crystal, space group, system, theory, remark, result, experiment
hexagonal WTiSi₂, "P-6m2, no. 187", -, GGA-PBE, -, energy of formation -0.27 eV/atom, -
AlBN2, P3m1, "(11-20) surface, 5.7 Å film", WC, -, theoretical smallest direct gap 2.373 eV, -
ilmenite sodium antimonate, "R-3, no. 148", "(11-20) slab, 8.0 Å thick layer", r2SCAN meta-GGA, -, surface energy 1.28 J/m2, -
orthorhombic PtPdSi₂, "Pmn2₁, no. 31", "(100) slab, 7.1 Å thick layer", rev-vdW-DF2, -, surface energy 1.69 J/m2, -
TiMoSi2, P21/m, -, vdW-DF-cx, -, theoretical band gap 0.00 eV, -
TaNb2N3, Amm2, "(010) surface, 8.9 Å film", r2SCAN meta-GGA, -, density of states within about 0.2 eV of the Fermi level 0.493 states/eV per atom, -
MgZnO2, P3m1, "N substituting for O (site 1 of 8), 4.17% N", GGA-PBEsol, -, theoretical widest gap near the Fermi level 1.139 eV; theoretical gap between filled and empty levels 0.000 eV, Mg0.5Zn0.5O (alloy): band gap 4.5 eV (film)
NiAs-type chromium monotelluride, -, "(11-20) slab, 8.1 Å thick layer", GGA-PBEsol, -, density of states within about 0.4 eV of the Fermi level 0.637 states/eV per atom; spin polarisation near the Fermi level 41.59 %; largest spin moment on one atom 3.510 μB, -
tetragonal IrCoCuAl₃, "P4mm, no. 99", "Si at the Al position (Si_Al) (next to 4 Cu and 4 Ir), 1 in every 12 substituted", MACE-MPA-0 (machine-learned potential), -, substitution energy 0.93 eV, -
Mo4S3Se2Te3, Cm, "neutral Mo vacancy (next to 2 S, 2 Se and 2 Te), 24-atom cell", HSE06 hybrid DFT, -, theoretical gap between filled and empty levels 0.180 eV, -
In2Ga3AlAs5P, P1, -, PET-MAD-S 1.6+D3(BJ) (machine-learned potential), -, volume 23.8 Å³/atom, -
rhombohedral GeSiCSn, "R3m, no. 160", "(11-20) slab, 3.8 Å thick layer", GGA-PBE, -, mean distance to the nearest neighbour 2.016 Å; distance between the film's outermost nuclei 2.924 Å; shortest distance between two atoms 1.792 Å, -
orthorhombic HfSnO₄, "Cmmm, no. 65", "neutral Sn vacancy (V_Sn), biaxially strained by +3% in the (001) plane (tetragonal {001}), cell of 24 atoms, relative to the elemental phases", MACE-MPA-0+D3(BJ) (machine-learned potential), doubtful, defect formation energy 11.68 eV, -
Mg2SnSiN4, I-4, "neutral Mg-on-Si antisite, 40-atom cell, from the pure elements", GGA-PBEsol, -, defect formation energy 5.89 eV, -
orthorhombic MoRuAl₄, "Cmmm, no. 65", -, PET-OMAD-S (machine-learned potential), -, volume 14.3 Å³/atom, -
TiTaRe2, Fm-3m, -, DFT-LDA, -, density of states within about 0.2 eV of the Fermi level 0.547 states/eV per atom; mean Fermi velocity 6.174 10⁵ m/s, -
ZnSiPAs, Cc, "(010) surface, 3.9 Å film", HSE06@PBE, -, theoretical band gap 2.02 eV, -
tetragonal RhPt, "P4/mmm, no. 123", -, DFT-LDA, -, "resistivity times mean free path, ρλ (along c) 3.072 10⁻¹⁶ Ω m²", -
trigonal Al₆As₂PSb₃, "P31m, no. 157", "neutral As vacancy (V_As), 36-atom supercell, referenced to the pure elements", SevenNet-0 (machine-learned potential), -, defect formation energy 2.59 eV, -
trigonal ordered GaTe₀.₂₅Se₀.₇₅, "P3m1, no. 156", "neutral Ga vacancy (V_Ga) (site 3 of 4), 32-atom simulation cell", PBE+D3(BJ), -, mean outward shift of the defect site's first shell of neighbours -0.426 Å; largest shift of a host atom 0.826 Å, -
cubic Ti (titanium), "Fm-3m, no. 225", "(110) slab, 12.9 Å thick layer", GGA-PBE, doubtful: it includes the strain energy of another functional's geometry, surface energy 1.86 J/m2, Ti (P63/mmc): mean surface energy 1.7 J/m²
Bi4Sb2Te9, C2/m, "sheet, 2 layers", PBEsol+D3(BJ), -, ionization energy 4.75 eV, -
tetragonal YSc₂InN₄, "I-4m2, no. 119", "(100) slab, 11.6 Å thick layer", GGA-PBEsol, -, mean distance to the nearest neighbour 2.216 Å; distance between the film's outermost nuclei 9.393 Å; shortest distance between two atoms 2.159 Å, -
monoclinic Nb₂W₃Mo₂, "C2/m, no. 12", -, DFT-LDA, -, density of states within about 0.2 eV of the Fermi level 0.463 states/eV per atom, -